Simulation summary

Compound & Space group & Functional & Gravimetric heat capacity at constant volume (298 K) [J/g·K] \\
\hline
VP2O7 & Fdd2 & r2SCAN+U & 0.691 \\
sulfohalite (Na₆(SO₄)₂ClF) & - & r²SCAN & 0.876 \\
CaFe2O4-type MgAl₂O₄ & - & r²SCAN & 0.822 \\
CuTi₂O₅ & C2/c & r²SCAN & 0.629 \\
LiDyS₂ & R3̄m & r²SCAN & 0.395 \\
As2Se2S & C2/m & r2SCAN+rVV10 & 0.347 \\
B-V₂O₅ & - & r²SCAN & 0.678 \\
ordered Cs₀.₂K₀.₈I & Immm & r2SCAN+rVV10 & 0.267 \\
MgRhF₆ & R3̄ & r²SCAN & 0.671 \\
Mg3SeS2 & Cc & r²SCAN & 0.616 \\
Li4P2O7 & P-1 & r²SCAN & 1.03 \\
Ho2O2S & P-3m1 & r²SCAN & 0.266 \\
Rb2LiVO4 & Cmc21 & r²SCAN & 0.533 \\
GaCrSe₃ & Cmc2₁ & r2SCAN+rVV10 & 0.325 \\
α-NaMnO₂ & - & r2SCAN+U & 0.717 \\
BaSn₂O₂(OH)₂ & P2₁/m & r2SCAN+rVV10 & 0.367 \\